Computed values

wurtzite-structure GaN with 16.7% of its cation sites occupied by Sc ((0001) film with εxx = εyy = +1% in the film plane, one Ga40Sc8N48 SQS supercell, all dipoles reversed together via the layered hexagonal structure) was studied in r2SCAN+rVV10, where its spontaneous polarization (half the charge switched along c) equals 121.8 μC/cm², its mean travel of the anions relative to the cations equals 1.198 Å and its effective charge of an anion over its travel equals -3.03 e.

the polar o-phase of HfO2 (Pca2₁) (film orientation (001), biaxial strain -2%, switching mode uniform, path via Pbcm with O through the cation planes) was studied in LDA (remark: not checked against measurements), where its spontaneous polarization (half the charge switched along c) equals 67.1 μC/cm².

wurtzite-structure AlN with 16.7% of its cation sites occupied by Gd ((0001) film with εxx = εyy = +3% in the film plane, one Al40Gd8N48 SQS supercell, all dipoles reversed together via the layered hexagonal structure) was studied in r2SCAN+rVV10, where its spontaneous polarization (half the charge switched along c) equals 106.6 μC/cm², its mean travel of the anions relative to the cations equals 1.038 Å and its effective charge of an anion over its travel equals -3.06 e.

wurtzite-type AlN substituted with zinc on 18.8% of the cation sites and compensating nitrogen vacancies on 6.25% of the nitrogen sites (zero pressure, single Al39Zn9N45 SQS realization, uniform (no nucleation or domain walls) switching through the layered hexagonal structure) was studied in PBEsol, where its spontaneous polarization (half the charge switched along c) equals 116.1 μC/cm².